First-principles data

r2SCAN predicts that RuTeSe in P21/c has an elastic modulus c44 of 73.9 GPa, an elastic modulus c55 of 60.5 GPa, an elastic modulus c66 of 86.5 GPa, an elastic modulus c15 of 14.8 GPa, an elastic modulus c25 of -3.3 GPa and an elastic modulus c35 of -3.9 GPa.
r2SCAN predicts that Cu4Au3Ge in P4/mmm has a 450 nm reflectance of 56 %, a 550 nm reflectance of 67 %, a 633 nm reflectance of 76 % and a 650 nm reflectance of 78 %.